Calculated properties

LAK on r2SCAN geometries gives an H atom (of a hydroxyl; nearest O at 1.000 and 1.76 Å; its O has Ga at 1.87 Å (which has 4 O), Zn at 2.09 Å (4 O), Zn at 2.09 Å (4 O)) at interstitial H (charge +1; as a hydroxyl; nearest metals Ga at 2.5 Å, Zn at 2.5 Å, Zn at 2.5 Å, Zn at 2.6 Å and Ga at 3.0 Å) in amorphous-phase InGaZnO4 (remark: such values missed their lab check, which had only other elements; a learned potential made the glass) a quadrupole coupling C_Q of ²H of 0.193 MHz and a field-gradient asymmetry η of 0.03.